DFT results

CaRhIr2B2 (space group Cmmm) | r²SCAN | reflectance trough wavelength 720 nm | reflectivity at the dip 42 %